| Formula | Space group | System | measured | Method | Result |
|---|---|---|---|---|---|
| PtSe4Ti | P-3m1 | Sb at the Ti position, 1 in 4 | - | PBE+D3(BJ) | density of states N(E) averaged over approximately EF ± 0.4 eV 0.247 states/eV per atom |
| AlSiSr | P-6m2 | - | - | SCAN | density of states N(E) averaged over approximately EF ± 0.4 eV 0.371 states/eV per atom |
| GeHf2 | I4/mcm | neutral Hf vacancy defect, under -2% of biaxial strain in the (001) plane, 24-atom cell | - | DFT-LDA | density of states N(E) averaged over approximately EF ± 0.4 eV 0.690 states/eV per atom |
| Co2Si | Pnma | Fe substituting for Co (site 1 of 2), 1 in 16 | - | DFT (r2SCAN) | density of states N(E) averaged over approximately EF ± 0.4 eV 0.637 states/eV per atom; near-EF spin polarization -33.57 %; cell spin magnetic moment 13.57 Bohr magnetons; largest local spin magnetic moment μ_spin 2.354 Bohr magnetons |
| CGeSi2 | P3m1 | - | - | DFT (r2SCAN) | density of states N(E) averaged over approximately EF ± 0.4 eV 0.175 states/eV per atom |
| LaSe4Y3 | Pm-3m | - | - | DFT (r2SCAN) | density of states N(E) averaged over approximately EF ± 0.4 eV 0.537 states/eV per atom |
| HfSi8Ti3 | C222 | Zr at the Ti position (site 2 of 2), 1 in 6 | - | DFT-LDA | density of states N(E) averaged over approximately EF ± 0.4 eV 0.333 states/eV per atom |
| GeSi7W4 | Amm2 | neutral W vacancy defect (next to 3 Ge and 7 Si), 36-atom cell | - | DFT (r2SCAN) | density of states N(E) averaged over approximately EF ± 0.4 eV 0.126 states/eV per atom |
| Cr3Ge2 | P-6m2 | - | - | LAK | density of states N(E) averaged over approximately EF ± 0.4 eV 0.670 states/eV per atom |
| C7Ta5Zr2 | P-1 | Hf at the Ta position (site 1 of 3), 1 in 10 | - | DFT (r2SCAN) | density of states N(E) averaged over approximately EF ± 0.4 eV 0.274 states/eV per atom |
| AgPd3Zn4 | R-3m | - | - | DFT (PBE) | density of states N(E) averaged over approximately EF ± 0.4 eV 0.337 states/eV per atom |
| IrNa2O3 | C2/m | - | ordered moment 0.22 μB (for Ir, zigzag order, neutron diffraction) | rSCAN | density of states N(E) averaged over approximately EF ± 0.4 eV 0.351 states/eV per atom; near-EF spin polarization -69.29 %; largest local spin magnetic moment μ_spin 0.610 Bohr magnetons |
| Ga3InTe4 | P3m1 | Sn at the In position, 1 in 4 | - | PBE+D3(BJ) | density of states N(E) averaged over approximately EF ± 0.4 eV 0.109 states/eV per atom |
| N8NbTi4Zr3 | Pm | - | - | DFT (PBE) | density of states N(E) averaged over approximately EF ± 0.4 eV 0.400 states/eV per atom |
| VWO4 | Pc | - | - | DFT (PBE) | density of states N(E) averaged over approximately EF ± 0.4 eV 0.363 states/eV per atom; near-EF spin polarization -1.43 %; largest local spin magnetic moment μ_spin 1.621 Bohr magnetons |
| Ni2B | I4/mcm | Ga substituting for B, 25% Ga | - | WC | density of states N(E) averaged over approximately EF ± 0.4 eV 0.714 states/eV per atom |